Simulation summary

T2-MgAl2C2 in No. 164, +2.4% biaxial strain in the (0001) plane / DFT-PBEsol / ε_zz (z normal to the (0001) plane): -1.011 %
Zn2HfSnO6 in No. 146, +2% biaxial strain in the (0001) plane / DFT-PBEsol (remark: doubtful) / ε_zz (z normal to the (0001) plane): -1.862 %
wurtzite ZnSe in No. 186, -1.5% biaxial strain in the (0001) plane / DFT-PBE / ε_zz (z normal to the (0001) plane): 0.876 %
Ca3Ag3SbPAs in No. 174, +0.5% biaxial strain in the (0001) plane / DFT-PBEsol / ε_zz (z normal to the (0001) plane): -0.392 %